Computed values

Crystal & System & Functional & ΔE$_{mix}$ vs. isostructural 2D TaRhTe$_{4}$ and 2D TaRhS$_{4}$ [meV per atom] \\
\hline
Rh$_{2}$Ta$_{2}$TeS$_{7}$ & sheet & PBE & -36.46 \\